Computed values

## OH-terminated amorphous HfO2 (6.7 OH nm⁻²), H2O adsorbed on a full inhibitor layer of CF3COOH (bound by CF3COOH + OH* → C2O2F3* + H2O; 4.2 per nm²), 1.19 nm² of surface per supercell
transition-state theory on ωB97M-V//r2SCAN+rVV10 results
remark: r2SCAN+rVV10 missed its lab check on layers' densities and losses; one patch of a glass that a learned potential made
activation energy for molecular desorption from the Arrhenius equation at 250 °C: 1.18 eV
log10[k_des,mol (s⁻¹)] at 150 °C: 2.5
log10[k_des,mol (s⁻¹)] at 250 °C: 5.2
log10[k_des,mol (s⁻¹)] at 350 °C: 7.0
log10[k_des,mol (s⁻¹)] at 450 °C: 8.3

## bare TiN(100), MoCl5 adsorbed on a full inhibitor layer of acetone (bound by acetone → C3H5O* + ½ H2; 3.4 per nm²), less one molecule per cell,, 1.78 nm² cell, gas at 10 Pa
transition-state theory on rev-vdW-DF2//r2SCAN+rVV10 results
remark: not checked against measurements; with estimated vibrations
log10 of the equilibrium fractional coverage of the molecular (non-dissociated) precursor state at 400 °C, ignoring its reactions: 0.0

## bare tungsten(110), MoO2Br2 adsorbed on a full inhibitor layer of (dimethylamino)trimethylsilane (bound by SiMe3(NMe2) → SiC5H14N* + ½ H2; 2.0 per nm²), less one molecule per cell,, surface cell area 1.48 nm², p = 10 Pa
transition-state theory on rev-vdW-DF2//r2SCAN+rVV10 results
remark: not checked against measurements; with estimated vibrations
log10 of the equilibrium fractional coverage of the molecular (non-dissociated) precursor state at 400 °C, ignoring its reactions: 0.0

## OH-terminated amorphous SiO2 (4.1 OH nm⁻²), reaction O-[C3H9Si]* + GaCl3 → O-GaCl2* + [C3H9Si]Cl at a full inhibitor layer of (dimethylamino)trimethylsilane (bound by SiMe3(NMe2) + H* → SiC3H9* + C2H7N; 2.8 per nm²), surface cell area 1.45 nm², p = 10 Pa
transition-state theory on ωB97M-V//r2SCAN+rVV10 results
remark: not checked against measurements; one patch of a glass that a learned potential made; the slab has a lower form; with estimated vibrations
log10(r_net / s⁻¹) per site at 150 °C, competing reactions neglected: -9.7
log10(r_net / s⁻¹) per site at 250 °C, competing reactions neglected: -8.0
log10(r_net / s⁻¹) per site at 350 °C, competing reactions neglected: -6.9

## bare copper(111), (2,4-dimethylpentadienyl)(ethylcyclopentadienyl)ruthenium adsorbed on a full inhibitor layer of acetylacetone (enol) (bound by Hacac → C5H7O2* + ½ H2; 2.7 per nm²), less one molecule per cell,, surface cell area 1.48 nm², p = 10 Pa
transition-state theory on rev-vdW-DF2//r2SCAN+rVV10 results
remark: not checked against measurements; with estimated vibrations
log10 of the equilibrium fractional coverage of the molecular (non-dissociated) precursor state at 250 °C, ignoring its reactions: -6.9

## OH-terminated amorphous Al2O3 (7.2 OH nm⁻²), reaction O-H* + SiHCl3 → O-SiCl3* + H2, surface cell area 1.11 nm², p = 10 Pa
transition-state theory on optB88-vdW//r2SCAN+rVV10 results
remark: r2SCAN+rVV10 missed its lab check on sticking probabilities; a higher saddle may lie on the way; includes a surface proton's move; one patch of a glass that a learned potential made; other bonds change too; the slab has a lower form
log10 of the forward rate constant from the adsorbed state (s⁻¹) at 250 °C: 6.5

## bare ruthenium(0001), reaction [C2H5S2]* + Ru(tmm)(CO)3 → [C2H5S2]Ru(tmm)(CO)2* + CO (Ru(tmm)(CO)3 = tricarbonyl(trimethylenemethane)ruthenium) at a full inhibitor layer of 1,2-ethanedithiol (bound by ethanedithiol → C2H5S2* + ½ H2; 3.2 per nm²), surface cell area 1.57 nm², p = 10 Pa
transition-state theory on rev-vdW-DF2//r2SCAN+rVV10 results
remark: not checked against measurements; a spectator ligand has slipped on or left its metal; from a constrained structure, not a true saddle; the top may be a constrained point on the way into the layer; with estimated vibrations
log10(r_net / s⁻¹) per site at 150 °C, competing reactions neglected: -14.7
log10(r_net / s⁻¹) per site at 250 °C, competing reactions neglected: -12.2
log10(r_net / s⁻¹) per site at 350 °C, competing reactions neglected: -10.5